Simulation summary

metathesis reaction IrCl(CO)$_{3}$ + Si$_{2}$H$_{6}$ → IrH(CO)$_{3}$ + SiH$_{3}$SiH$_{2}$Cl in the gas phase
functional: ωB97M-V//ωB97X-D3(BJ)
remark: not checked against measurements
enthalpy change at 298 K from the separated reactants to the singlet activated complex of step 1 of 2: 22.2 kJ mol⁻¹

w-AlN(0001) capacitor (Pt(111) electrodes, shorted, V = 0), 8 cation planes thick, fcc Pt strained to fit the film, abrupt single-domain model, with 1 N added for each outermost cation at its top interface, polarized toward the top interface, planes counted from the interface that the polarization points away from
functional: r2SCAN+rVV10
remark: not checked against measurements; an electrode reconstructed
layer-averaged cation Bader charge (cation layer 7): 2.40 e
layer-averaged cation Bader charge (cation layer 8): 2.40 e

β-Si3N4(10-10) with 4.5 NH2 and 4.5 NH per nm², S atom (in SH; bonded to H, and to Si of the surface; donating an H bond to N) of the adsorbed product of the step NH2* + H2S → SH* + NH3, coverage 0.76 per nm²
functional: PBEsol ΔSCF on r2SCAN+rVV10 geometries
remark: not checked against measurements; the product may have lower forms
S 2p3/2 binding energy shift relative to S bonded to 2 H in gas-phase H$_{2}$S: -4.12 eV

N-terminated ε-TaN(10$\bar{1}$1) surface with one N atom 0.8 Å below it replaced by Sb, antimony relaxes away from the ideal site
functional: r2SCAN+rVV10 on rescaled rev-vdW-DF2 geometries
remark: the same calculation in rev-vdW-DF2 missed its lab check on pure metals
Sb-for-N substitution energy relative to gas-phase SbH$_{3}$ less 3/2 H$_{2}$ (Sb source) and gas-phase NH$_{3}$ less 3/2 H$_{2}$ (N sink): -0.44 eV
segregation energy ΔE$_{seg}$ referenced to a like site 4.8 Å beneath the surface (negative values favour this site): -9.35 eV